Simulation summary

a 6-atom Fe cluster on Rh(111) (lowest heaped or upright form) was studied in GGA-PBEsol, where its d_min(Fe-Fe) in the cluster equals 2.30 Å, its shortest interatomic distance to Rh in the surface equals 2.36 Å, its Bader net charge on the supported cluster (positive = electron-deficient) equals 1.53 e, its ms of the cluster (Hirshfeld, net) equals 18.6 μB and its E_adh, frozen free-cluster reference (positive = bound) equals 14.54 eV. a 6-atom Fe cluster on hydroxylated monoclinic HfO2(-111), with 2.3 terminal OH and 2.3 bridging OH per nm² (lowest flat-lying form) was studied in r2SCAN+rVV10 (remark: the flat form isn't level), where its d_min(Fe-Fe) in the cluster equals 2.19 Å, its shortest interatomic distance to O in the surface equals 1.97 Å, its Bader net charge on the supported cluster (positive = electron-deficient) equals 0.85 e, its ms of the cluster (Hirshfeld, net) equals 18.3 μB and its E_adh, frozen free-cluster reference (positive = bound) equals 6.33 eV.